Simulation summary

- Hf₂N₂Zr (R3m, no. 160), H at the N position (H(N)) (next to 3 Hf and 3 Zr), 1 out of 14: GGA-PBEsol ΔE_sub 3.28 eV